{"formula": "monoclinic HfO2", "sg": "P21/c", "case": "S on O's site next to Zr on Hf's site, charge -1, spin 1/2, on the O site with 3 Hf at a mean 2.08 Å, about C1 symmetry, nucleus: Hf with 7 O at 2.05 to 2.25 Å, 3.49 Å from the atom with the most spin", "xc": "hybrid DFT (HSE06)", "remark": "hardly checked against measurements for such a metal; the isotropic part lacks core polarization", "principal ¹⁷⁷Hf hyperfine value (smallest in size) [MHz]": 6.57, "principal ¹⁷⁷Hf hyperfine value (middle in size) [MHz]": 7.18, "principal ¹⁷⁷Hf hyperfine value (largest in size) [MHz]": 7.66}